{"compound": "Bi7O12", "space_group": "R-3, no. 148", "method": "the learned potential PET-MAD, at its own relaxed structure and not DFT's", "equilibrium volume predicted by a machine-learned interatomic potential [Å³ per atom]": 15.81, "formation energy from a machine learning potential at its own optimized geometries [eV per atom]": -1.176, "MLIP energy above competing phases (MLIP-relaxed structures) [meV/atom]": 30}
{"compound": "Nb3O5I5", "space_group": "P1", "method": "the learned potential PET-MAD, at its own relaxed structure and not DFT's", "equilibrium volume predicted by a machine-learned interatomic potential [Å³ per atom]": 30.10, "formation energy from a machine learning potential at its own optimized geometries [eV per atom]": -1.739, "MLIP energy above competing phases (MLIP-relaxed structures) [meV/atom]": 82}
{"compound": "Na2ThGe2O7", "space_group": "P-1", "method": "the learned potential PET-MAD, at its own relaxed structure and not DFT's", "equilibrium volume predicted by a machine-learned interatomic potential [Å³ per atom]": 15.23, "formation energy from a machine learning potential at its own optimized geometries [eV per atom]": -2.458, "MLIP energy above competing phases (MLIP-relaxed structures) [meV/atom]": 35}
{"compound": "HfBeZn", "space_group": "Immm, no. 71", "method": "the learned potential PET-MAD, at its own relaxed structure and not DFT's", "equilibrium volume predicted by a machine-learned interatomic potential [Å³ per atom]": 14.64, "formation energy from a machine learning potential at its own optimized geometries [eV per atom]": -0.242, "MLIP energy above competing phases (MLIP-relaxed structures) [meV/atom]": 20}
{"compound": "Ag5FeCl8", "space_group": "C2/m, no. 12", "method": "the learned potential PET-OMATPES, at its own relaxed structure and not DFT's", "equilibrium volume predicted by a machine-learned interatomic potential [Å³ per atom]": 22.71, "formation energy from a machine learning potential at its own optimized geometries [eV per atom]": -0.704, "MLIP energy above competing phases (MLIP-relaxed structures) [meV/atom]": 55}
{"compound": "AgMnF4", "space_group": "P-1, no. 2", "method": "the learned potential PET-OMATPES, at its own relaxed structure and not DFT's", "equilibrium volume predicted by a machine-learned interatomic potential [Å³ per atom]": 13.89, "formation energy from a machine learning potential at its own optimized geometries [eV per atom]": -2.298, "MLIP energy above competing phases (MLIP-relaxed structures) [meV/atom]": 28}
{"compound": "LaCu2RuO6", "space_group": "C2/m", "method": "the learned potential PET-MAD, at its own relaxed structure and not DFT's", "equilibrium volume predicted by a machine-learned interatomic potential [Å³ per atom]": 12.73, "formation energy from a machine learning potential at its own optimized geometries [eV per atom]": -1.461, "MLIP energy above competing phases (MLIP-relaxed structures) [meV/atom]": 182}
{"compound": "LiNi3Se3", "space_group": "Pmmn, no. 59", "method": "the learned potential PET-OMATPES, at its own relaxed structure and not DFT's", "equilibrium volume predicted by a machine-learned interatomic potential [Å³ per atom]": 17.55, "formation energy from a machine learning potential at its own optimized geometries [eV per atom]": -0.449, "MLIP energy above competing phases (MLIP-relaxed structures) [meV/atom]": 102}